formula; symmetry; case; measured; theory; calculated band-gap energy [eV]
orthorhombic ordered W₀.₅Mo₀.₅; Cmmm, orthorhombic; on the lattice of NbMo; -; r²SCAN; 0.00
orthorhombic Ti₂PbBaO₆; Pmm2, orthorhombic; +1.6% biaxial strain in the (010) plane, other dimensions held; -; HSE; 3.32
CaH4ZnO4; -; sheet, -0.5% biaxial strain in its plane; -; HSE06@PBE; 4.69
beta-Si₃N₄; -; -; Si3N4 (amorphous): band gap = 5.0 eV (298 K); r²SCAN; 5.02
hexagonal AlCo₄Ge; P6̄m2, hexagonal; -; -; GGA-PBE; 0.00
L12 Ni₃Fe; Pm3̄m, cubic; +1.5% uniaxial strain along [111], other dimensions held; -; GGA-PBE; 0.00
TiHf₂S₆; -; two-dimensional crystal; -; r²SCAN; 0.82
monoclinic GaInSc₂N₄; P2/m, monoclinic; -; -; PW91; 1.62